Simulation summary

Formula, Symmetry, System, Functional, Result
AlCu, R-3m, -3% biaxial strain in the (0001) plane, EAM (force field), strain energy per atom 27.97 meV/atom; mean in-plane stress σ∥ (positive = tensile) -12.41 GPa
Ge2MoCrTe6, -, "sheet, +0.5% uniaxial strain in its plane, at right angles to a shortest lattice vector", PET-OMat-S (machine-learned potential), "strain energy per atom 0.138 meV/atom; σ2D (uniaxial, tensile positive) 0.226 N/m"